Calculated properties

Calculations on amorphous 45La2O3·35.1Bi2O3·19.8HfO2 with r²SCAN+rVV10 (remark: a learned potential made the glass) yield a site-averaged Bi Born charge of 3.66 e, a site-averaged Hf Born charge of 4.82 e, a site-averaged La Born charge of 4.20 e and a site-averaged O Born charge of -2.61 e.

With r²SCAN+rVV10, we obtain for amorphous 71SiO2·29B2O3 (remark: a learned potential made the glass) a site-averaged B Born charge of 2.25 e, a site-averaged O Born charge of -1.57 e and a site-averaged Si Born charge of 3.24 e.

With r²SCAN+rVV10, we obtain for amorphous 76.5SiO2·23.5La2O3 (remark: a learned potential made the glass) a density of 4.14 g/cm^3.

Calculations on amorphous 66.3HfO2·28.4SiO2·5.3Ta2O5 with r²SCAN+rVV10 (remark: a learned potential made the glass) yield a density of 7.16 g/cm^3.